With ωB97M-V/C-PCM//B3LYP-D4, we obtain for the breaking in water of the silicon–oxygen bond of SiF$_{3}$-OSi(OH)$_{3}$, a cluster mimicking SiO$_{2}$, by NH$_{2}$OH binding through its own oxygen (3 added explicit waters, c(etchant) = 1 mol/L, associative path instead of the lowest path located) (remark: this method missed its lab check) a ΔG‡ at 25 °C (maximum rise in G from the reactants or any prior minimum) of 66.8 kJ/mol.